DFT results

At the r2SCAN+rVV10 level, a LuRh2 (111)/gold (111) junction, lattice match 2 shows a work of separation of 3.41 J/m², a shortest distance across of 2.66 Å and a contact potential of -1.40 eV.
According to r2SCAN+rVV10 with HSE06 band edges, Cu2ZnGeTe4 (001) on cubic germanium telluride (100) has a valence offset (film less substrate) of -0.399 eV and a conduction offset (film less substrate) of -0.291 eV.
According to r2SCAN+rVV10, an IGZO (11-20)/ruthenium diarsenide (010) junction has a work of separation of 1.07 J/m², a shortest distance across of 1.77 Å and an interface dipole of -0.581 eV.
According to HSE06 with spin–orbit coupling, InAs0.25P0.75/In0.6875Al0.3125As0.3125P0.6875 on InAs0.25P0.75(001) has an electron barrier from the first layer into the second of 0.376 eV, a hole barrier from the first layer into the second of 0.0376 eV, a calculated first layer's gap of 1.08 eV and a calculated second layer's gap of 1.50 eV.
At the r2SCAN+rVV10 with HSE06 band edges level, a dimolybdenum carbide (101) contact on sodium yttrium sulfide (0001) (remark: this method failed a lab check: a barrier's change between two metals on one substrate) shows an electron barrier of 0.279 eV and a hole barrier of 2.90 eV.
According to r2SCAN+rVV10, P4/nmm ZrSiSe(001) on Fm-3m Ag(100) has a work of separation of 0.937 J/m², a shortest distance across of 2.64 Å and a contact potential of 0.610 eV.
At the r2SCAN+rVV10 level, a ZrRh3 (110)/rubidium oxide (110) junction, lattice match 2 (remark: this method failed a lab check: work of separation) shows a work of separation of 1.64 J/m².
According to r2SCAN with HSE06 band edges, lutetium/amorphous hafnium silicate (remark: a learned potential made the glass; doubtful) has a hole barrier of 5.03 eV.
At the r2SCAN+rVV10 level, a potassium antimonide (0001)/silicon (111) junction, lattice match 4 shows a shortest distance across of 2.64 Å.
At the r2SCAN+rVV10 level, Pm-3m ThRh3(110) on P63/mmc SrCuAs(10-12) (remark: this method failed a lab check: work of separation) shows a work of separation of 2.72 J/m².
According to r2SCAN+rVV10, I4/mmm WSi2(001) on P63/mmc GaS(0001) (remark: this method failed a lab check: work of separation) has a work of separation of 0.447 J/m².
At the r2SCAN+rVV10 level, Fdd2 Ba3P4(110) on Pnnm In4Se3(010) shows a work of separation of 0.620 J/m², a shortest distance across of 2.57 Å and an interface dipole of -1.60 eV.
At the r2SCAN+rVV10 level, a manganese phosphorus trisulfide (001)/silicon (111) junction shows a shortest distance across of 3.21 Å.
According to r²SCAN, lanthanum monosilicide [Cmcm] has a shear modulus of 45 GPa and a Young's modulus of 110 GPa.
At the r2SCAN+rVV10 with HSE06 band edges level, silver gallium sulfide (110) on magnesium germanium phosphide (110) shows a valence offset (film less substrate) of -0.400 eV and a conduction offset (film less substrate) of -0.215 eV.
According to r2SCAN+rVV10, monolayer germanium monosulfide/Td-WTe2 has a unrelaxed work of separation of 0.306 J/m², a spacing of 3.21 Å, a work function of the contact of 4.69 eV and a change of vacuum level on adding the sheet of 0.0779 eV.